## BaSn3O4 (P-62c), element: O
the filling of voids (r²SCAN) results
inserted O per f.u.: 3